DFT results

MACE-MPA-0 (machine-learned potential) run on La2Y2Sc3AlO12 [P-4] (remark: doubtful: the cell and its end members may not have kept one structure) finished: mixing enthalpy with respect to I-42m LaYAl2O6 and I-42m LaYSc2O6 = 11.65 meV per atom